* OH-terminated α-cristobalite SiO₂(101) with 4.9 OH nm⁻² as single silanols, reaction O-Ta(NtBu)(NMe2)2* + NH3 → O-Ta(NtBu)(NH2)(NMe2)* + HNMe2 (co-reactant's ligand exchange; following O-H* + Ta(NtBu)(NMe2)3 → O-Ta(NtBu)(NMe2)2* + HNMe2; the grafted Ta is bonded to one O of the surface), 1.63 nm² cell: transition-state theory on HSE06-D3(BJ)//r2SCAN+rVV10 (remark: r2SCAN+rVV10 missed its lab check on barriers; a lower path may exist) log10 of the reaction rate per free site (s⁻¹) from the gas phase at 1 Torr and 100 °C -2.1, log10 of the reaction rate per free site (s⁻¹) from the gas phase at 1 Torr and 200 °C -1.3, log10 of the reaction rate per free site (s⁻¹) from the gas phase at 1 Torr and 300 °C -0.7, log10 of the reaction rate per free site (s⁻¹) from the gas phase at 1 Torr and 400 °C -0.3, log10(k/s⁻¹) from the adsorbed state at 100 °C 2.6, log10(k/s⁻¹) from the adsorbed state at 200 °C 4.8
* H-terminated Si(110) except at the reaction site, reaction SiH3Cl(g) → SiH3* + Cl* (dissociative adsorption) at two top atoms that face each other across a trough (bare Si and bare Si), 1.25 nm² cell: transition-state theory on rev-vdW-DF2//r2SCAN+rVV10 (remark: r2SCAN+rVV10 missed its lab check on barriers) log10 of the reaction rate per free site in s⁻¹ from the gas at 1 Torr and 400 °C 2.4, log10 of the reaction rate per free site in s⁻¹ from the gas at 1 Torr and 600 °C 2.6, log10 of the reaction rate per free site in s⁻¹ from the gas at 1 Torr and 800 °C 2.7, log10 of the reaction rate per free site in s⁻¹ from the gas at 1 Torr and 1000 °C 2.8, log10(k/s⁻¹) from the adsorbed state at 400 °C 10.6, log10(k/s⁻¹) from the adsorbed state at 600 °C 10.9
* otherwise Cl-covered Ge(001) with a (2×1) reconstruction, reaction NH3(g) → NH2* + H* (dissociative adsorption) at the two atoms of one dimer (bare Ge and bare Ge), 2.56 nm² cell: transition-state theory on RPBE//r2SCAN+rVV10 (remark: r2SCAN+rVV10 missed its lab check on barriers) log10 of the reaction rate per free site in s⁻¹ from the gas at 1 Torr and 500 °C -1.2, log10(k/s⁻¹) from the adsorbed state at 300 °C -1.8, log10(k/s⁻¹) from the adsorbed state at 400 °C 0.3, log10(k/s⁻¹) from the adsorbed state at 500 °C 1.9
* otherwise H-terminated 3C-SiC(001)-(2×1) surface, reaction C2H4(g) → C2H4* (addition to dangling bonds; one C atom bonds to the bare site) at a bare Si atom, a neighbouring Si bears H, 1.52 nm² cell: transition-state theory on ωB97M-V//r2SCAN+rVV10 (remark: r2SCAN+rVV10 missed its lab check on barriers) log10 of the reaction rate per free site in s⁻¹ from the gas at 1 Torr and 1100 °C 3.1, log10 of the reaction rate per free site in s⁻¹ from the gas at 1 Torr and 1350 °C 3.2, log10 of the reaction rate per free site in s⁻¹ from the gas at 1 Torr and 1600 °C 3.2
* clean β-Si₃N₄(101̄0) surface, etch step COF2(g) → COF (on 1 N) + F (on 1 Si) (COF2 breaking its C-F bond), 1.32 nm² cell: transition-state theory on HSE06-D3(BJ)//r2SCAN+rVV10 (remark: not checked against measurements; a higher saddle may lie on the way; a lower path may exist) log10 of the reaction rate per free site in s⁻¹ from the gas phase at 1 Torr and 250 °C 1.1, log10 of the reaction rate per free site in s⁻¹ from the gas phase at 1 Torr and 600 °C 1.3, log10(k/s⁻¹) for barrier crossing from the adsorbed state at 25 °C -1.7, log10(k/s⁻¹) for barrier crossing from the adsorbed state at 250 °C 4.4, log10(k/s⁻¹) for barrier crossing from the adsorbed state at 600 °C 7.8